ordered Ge$_{0.75}$Si$_{0.25}$ in P$\bar{4}$m2 by PBEsol on HSE06 bands + spin-orbit coupling -> μ$_e$ in the basal plane at 300 K 14190 cm²/(V s), electron mobility μ$_e$ at 300 K averaged over directions normal to the stress axis 14190 cm²/(V s), hole mobility in the ab plane at 300 K 1664 cm²/(V s), average hole mobility perpendicular to the stress at 300 K 1664 cm²/(V s); vs experiment: Ge0.75Si0.25 (alloy, Fd-3m): electron mobility = 370 cm²/(V s) (2.9e+16 carriers per cm³)